Task: estimate the r²SCAN+rVV10 with HSE06 band edges result for a missing P atom (v_{P}) in zinc-blende InP (F-43m, #216) (remark: further charges may be stable).
Answer: transition level above valence band (+1/-1) 0.95 eV and transition level below conduction band (+1/-1) 0.47 eV

Q: What does HSE06 give for a missing Hf atom (v_{Hf}) in triclinic ordered Hf0.5Zr0.5O2 (P-1, #2) (remark: further charges may be stable)?
A: The transition level above valence band (+1/0) is 0.97 eV, the transition level below conduction band (+1/0) is 4.46 eV, the transition level above valence band (0/-4) is 2.01 eV and the transition level below conduction band (0/-4) is 3.41 eV.

Task: estimate the r²SCAN result for a defect pair of S-site C and S-site C (C_{S}–C_{S}) in tungstenite (WS2) (P6_3/mmc, #194).
Answer: transition level above valence band (0/-1) 0.25 eV and transition level above valence band (-1/-2) 0.74 eV

Task: estimate the DD-RSH-CAM result for a missing O atom (v_{O}) in monoclinic Nb2O2(Se2O5)(SeO3)2 (Pc, #7) (2a site at (0.59, 0.1, 0.33)) (remark: further charges may be stable).
Answer: transition level above valence band (+2/0) 2.75 eV and transition level below conduction band (+2/0) 2.14 eV

Q: What does DD-RSH-CAM give for Zn-site Fe (Fe_{Zn}) in zinc-blende ZnSe (F-43m, #216)?
A: The transition level above valence band (+1/0) is 0.61 eV and the transition level below conduction band (+1/0) is 2.44 eV.
When ZnSe (F-43m) is measured, the defect level above the valence band is 1.1 eV (for Fe, donor (0/+), substitutional on cation site) and the defect level above the valence band is 1.25 eV (for Fe, single donor (0/+)).

Task: estimate the HSE06 result for Ge-site Sb (Sb_{Ge}) in orthorhombic Ru2Ge3 (Pbcn, #60) (Wyckoff position 8d at (0.07, 0.22, 0.96)).
Answer: transition level above valence band (+1/0) 0.87 eV and transition level below conduction band (+1/0) 0.00 eV

Q: What does PBE0 give for a defect pair of Si-site Ga and a H interstitial defect (Ga_{Si}–H_{i}) in quartz (SiO2) (P3_221, #154)?
A: The transition level above valence band (+1/0) is 0.60 eV and the transition level above valence band (0/-2) is 6.93 eV.

Q: What does DD-RSH-CAM give for a missing C atom (v_{C}) in orthorhombic C14H12Ag2N8S2 (Aea2, #41)?
A: The transition level above valence band (+1/0) is 0.81 eV and the transition level below conduction band (+1/0) is 3.37 eV.

Task: estimate the r²SCAN+rVV10 with HSE06 band edges result for Fe on Zn's site in CdZnTe2 (P3m1).
Answer: transition level above valence band (+1/0) 0.20 eV, transition level below conduction band (+1/0) 1.49 eV, transition level above valence band (0/-1) 1.42 eV and transition level below conduction band (0/-1) 0.27 eV

Q: What does r²SCAN with HSE06 band edges give for antisite Ge on the Sn sublattice (Ge_{Sn}) in orthorhombic ordered AgSn0.5Ge0.5S2 (Pmn2_1, #31)?
A: The transition level above valence band (0/-2) is 1.83 eV and the transition level below conduction band (0/-2) is 0.36 eV.

Task: estimate the HSE06 result for B on Si's site next to interstitial O in 4H-SiC (P63mc) (remark: B_Si–O_i can rearrange into a lower defect).
Answer: transition level above valence band (0/-1) 1.01 eV and transition level below conduction band (0/-1) 2.13 eV

Task: estimate the HSE06 result for O-site N (N_{O}) in rhombohedral RbYO2 (R-3m, #166).
Answer: transition level above valence band (0/-1) 2.48 eV and transition level below conduction band (0/-1) 2.69 eV

Q: What does DD-RSH-CAM give for O-site C (C_{O}) in triclinic MgS2O7 (P-1, #2) (site multiplicity 2, Wyckoff letter i, coordinates 0.22, 0.52, 0.86)?
A: The transition level above valence band (-1/-2) is 8.90 eV and the transition level below conduction band (-1/-2) is 2.54 eV.

Q: What does r²SCAN+rVV10 with HSE06 band edges give for a missing Mg atom (v_{Mg}) in monoclinic Mg3TeSe2 (Cc, #9) (4a site at (0.03, 0.41, 0.02))?
A: The transition level above valence band (+2/0) is 0.69 eV, the transition level below conduction band (+2/0) is 2.56 eV, the transition level above valence band (0/-1) is 1.09 eV, the transition level below conduction band (0/-1) is 2.16 eV, the transition level above valence band (-1/-2) is 1.79 eV and the transition level below conduction band (-1/-2) is 1.45 eV.

Task: estimate the r²SCAN with HSE06 band edges result for F-site S (S_{F}) in podlesnoite (BaCa2(CO3)2F2).
Answer: transition level above valence band (0/-1) 3.08 eV and transition level below conduction band (0/-1) 3.70 eV

Q: What does r²SCAN with HSE06 band edges give for interstitial H in NdB3O6 (C2/c) (remark: 4f levels left out)?
A: The transition level above valence band (+1/-1) is 3.58 eV and the transition level below conduction band (+1/-1) is 3.80 eV.

Task: estimate the HSE06 result for a missing Te atom (v_{Te}) in monoclinic BiGaTe (Cm, #8) (2a site at (0.78, 0, 0.21)).
Answer: transition level above valence band (+2/0) 0.20 eV, transition level below conduction band (+2/0) 1.30 eV, transition level above valence band (0/-1) 0.94 eV, transition level below conduction band (0/-1) 0.55 eV, transition level above valence band (-1/-2) 1.29 eV and transition level below conduction band (-1/-2) 0.20 eV

Task: estimate the HSE06 result for Ge-site Co (Co_{Ge}) in beta-GeS2 (Wyckoff position 4e at (0.33, 0.15, 0.72)).
Answer: transition level above valence band (+1/0) 0.04 eV, transition level below conduction band (+1/0) 3.43 eV, transition level above valence band (0/-1) 1.02 eV, transition level below conduction band (0/-1) 2.45 eV, transition level above valence band (-1/-2) 2.25 eV and transition level below conduction band (-1/-2) 1.22 eV

Task: estimate the r²SCAN with HSE06 band edges result for La-site Mg (Mg_{La}) in monoclinic Ba2LaNbO6 (C2/m, #12).
Answer: transition level above valence band (+3/+2) 0.79 eV, transition level below conduction band (+3/+2) 3.79 eV, transition level above valence band (+2/-1) 1.20 eV and transition level below conduction band (+2/-1) 3.39 eV

Task: estimate the r²SCAN+rVV10 with HSE06 band edges result for Se-site O (O_{Se}) in monoclinic BaAsSe3 (P2_1/c, #14) (Wyckoff position 4e at (0.13, 0.19, 0.95)) (remark: further charges may be stable).
Answer: transition level above valence band (+1/0) 0.04 eV and transition level below conduction band (+1/0) 2.38 eV

Q: What does HSE06 give for interstitial H in Ti2O(PO4)2 (P-1)?
A: The transition level above valence band (+1/0) is 3.76 eV, the transition level below conduction band (+1/0) is 1.04 eV, the transition level above valence band (0/-1) is 4.78 eV and the transition level below conduction band (0/-1) is 0.01 eV.

Q: What does PBE0 give for a defect pair of O-site C and Hf-site Sn (C_{O}–Sn_{Hf}) in monoclinic HfO2 (P2_1/c, #14) (remark: the host may rearrange around C_O–Sn_Hf(+6); C_O–Sn_Hf(+6) may not be converged)?
A: The transition level above valence band (+6/+4) is 1.87 eV.

Q: What does HSE06 give for Se vacancy in AgGaTeSe (Cc)?
A: The transition level above valence band (+2/0) is 0.39 eV, the transition level below conduction band (+2/0) is 0.90 eV, the transition level above valence band (0/-1) is 0.81 eV, the transition level below conduction band (0/-1) is 0.48 eV, the transition level above valence band (-1/-2) is 1.14 eV and the transition level below conduction band (-1/-2) is 0.15 eV.

Q: What does r²SCAN with HSE06 band edges give for a missing O atom (v_{O}) in monoclinic La2SiO5 (Wyckoff position 4e at (0.11, 0.13, 0.95)) (remark: further charges may be stable)?
A: The transition level above valence band (+2/+1) is 3.62 eV, the transition level below conduction band (+2/+1) is 2.62 eV, the transition level above valence band (+1/0) is 4.86 eV, the transition level below conduction band (+1/0) is 1.38 eV, the transition level above valence band (0/-1) is 5.53 eV and the transition level below conduction band (0/-1) is 0.71 eV.

Task: estimate the r²SCAN+rVV10 with HSE06 band edges result for a missing N atom (v_{N}) in monoclinic P2N6H10S (P2_1/c, #14) (Wyckoff position 4e at (0.17, 0.62, 0.68)) (remark: further charges may be stable).
Answer: transition level above valence band (0/-1) 3.08 eV and transition level below conduction band (0/-1) 2.57 eV

Q: What does r²SCAN+rVV10 with HSE06 band edges give for interstitial H in Sr4BiI5 (C2/m) (remark: further charges may be stable)?
A: The transition level above valence band (+1/-1) is 0.62 eV and the transition level below conduction band (+1/-1) is 1.37 eV.

Q: What does HSE06 give for O-site Cl (Cl_{O}) in orthorhombic CaC2O4 (Pmna, #53) (4h site at (0, 0.47, 0.18))?
A: The transition level above valence band (+1/0) is 2.67 eV and the transition level below conduction band (+1/0) is 2.26 eV.

Q: What does r²SCAN+rVV10 with HSE06 band edges give for C on Sb's site in GaAl3Sb4 (P-43m)?
A: The transition level above valence band (0/-1) is 0.04 eV and the transition level below conduction band (0/-1) is 1.08 eV.

Task: estimate the HSE06 result for antisite As on the Al sublattice (As_{Al}) in rhombohedral Ba3Al3As5 (R-3c, #167) (36f (0.03, 0.48, 0.05)) (remark: further charges may be stable).
Answer: transition level above valence band (+2/0) 0.24 eV, transition level below conduction band (+2/0) 1.71 eV, transition level above valence band (0/-2) 1.29 eV and transition level below conduction band (0/-2) 0.66 eV

Task: estimate the r²SCAN with HSE06 band edges result for As-site N (N_{As}) in monoclinic Ti2Ir2BiAs (Pm, #6) (1a site at (0.99, 0, 0.51)) (remark: further charges may be stable).
Answer: transition level above valence band (-1/-2) 0.33 eV, transition level below conduction band (-1/-2) 0.91 eV, transition level above valence band (-2/-3) 0.77 eV and transition level below conduction band (-2/-3) 0.47 eV

Q: What does r²SCAN+rVV10 with HSE06 band edges give for a H interstitial defect (H_{i}) in rhombohedral K3Au3Sb2 (R-3m, #166)?
A: The transition level above valence band (+1/0) is 1.03 eV, the transition level below conduction band (+1/0) is 0.37 eV, the transition level above valence band (0/-1) is 1.14 eV and the transition level below conduction band (0/-1) is 0.26 eV.

Q: What does DD-RSH-CAM give for a missing H atom (v_{H}) in triclinic C16H17N3O4 (P-1, #2) (site multiplicity 2, Wyckoff letter i, coordinates 0.19, 0.44, 0.7) (remark: further charges may be stable)?
A: The transition level above valence band (0/-1) is 2.43 eV and the transition level below conduction band (0/-1) is 1.47 eV.